{"compound": "Si2Cl6 adsorbed on the clean RuAl(110) surface", "system": "molecularly adsorbed at 1.00 per nm²", "method": "r2SCAN+rVV10", "remark": "this method missed its lab check; at best metastable, as a reacted form is lower in r2SCAN+rVV10", "adsorption energy (negative if bound) [eV]": -1.52}
{"compound": "MoF6 adsorbate on a bare m-HfO2(-111) slab", "system": "molecularly adsorbed at 0.76 per nm²", "method": "RPBE-D3//r2SCAN+rVV10", "remark": "not checked against measurements; at best metastable, as a reacted form is lower in r2SCAN+rVV10", "adsorption energy (negative if bound) [eV]": -1.64}
{"compound": "NO adsorbed on the Cu(111) surface", "method": "optB88-vdW//rev-vdW-DF2", "remark": "the same calculation in rev-vdW-DF2 missed its lab check", "adsorption energy (negative if bound) [eV]": -1.20, "formation energy (against NH3(g), H2O(g) and H2(g)) [eV]": 2.90}
{"compound": "EtOH adsorbed on β-Si3N4(0001) with 6.0 NH2 and 6.0 NH per nm²", "system": "molecularly adsorbed at 0.67 per nm²", "method": "HSE06-D3//r2SCAN+rVV10", "remark": "not checked against measurements", "adsorption energy (negative if bound) [eV]": -0.55}
{"compound": "HNMe2 adsorbed on Si(100)-(2×1), with one Cl on each dimer atom", "system": "molecularly adsorbed at 0.85 per nm²", "method": "ωB97M-V//r2SCAN+rVV10", "remark": "not checked against measurements", "adsorption energy (negative if bound) [eV]": -0.28}
{"compound": "MoF5 adsorbed on Mo(110) precovered with 7.1 F per nm²", "system": "1.12 nm² cell", "method": "optB88-vdW//rev-vdW-DF2", "remark": "the same calculation in rev-vdW-DF2 missed its lab check on clean surfaces; the layer rearranges into a higher form than its reference, and a lower one may exist; it may split as it lands", "adsorption energy (negative if bound) [eV]": -3.32}
{"compound": "HCHO/C54-TiSi2(001), clean surface", "system": "molecularly adsorbed at 0.64 per nm²", "method": "rev-vdW-DF2", "remark": "not checked against measurements; the thin slab distorts; the surface is metastable, as it has a lower form", "adsorption energy (negative if bound) [eV]": -2.36}
{"compound": "CH4 adsorbate on clean α-quartz SiO2(0001), siloxane-terminated", "system": "molecularly adsorbed at 0.70 per nm²", "method": "HSE06-D3//r2SCAN+rVV10", "remark": "not checked against measurements", "adsorption energy (negative if bound) [eV]": -0.15}
{"compound": "CH3CHCH2 on Al-terminated θ-CuAl2(001)", "method": "rev-vdW-DF2", "remark": "this method missed its lab check", "adsorption energy (negative if bound) [eV]": -1.09, "formation energy (against CH4(g) and H2(g)) [eV]": 1.74}
{"compound": "SO2 on H-covered Ru(0001) (θ_H = 1 ML, fcc hollows)", "system": "molecularly adsorbed at 0.99 per nm²", "method": "r2SCAN+rVV10", "remark": "not checked against measurements; a bond of the surface opens", "adsorption energy (negative if bound) [eV]": -0.84}
{"compound": "clean anatase TiO2(101) with adsorbed BH3", "system": "molecularly adsorbed at 0.86 per nm²", "method": "RPBE-D3//r2SCAN+rVV10", "remark": "not checked against measurements; counts from the monomer, though the vapour can be largely dimers", "adsorption energy (negative if bound) [eV]": -1.34}
{"compound": "HfCl4 adsorbed on the clean Rh(111) surface", "system": "molecularly adsorbed at 1.01 per nm²", "method": "r2SCAN+rVV10", "remark": "this method missed its lab check", "adsorption energy (negative if bound) [eV]": -2.69}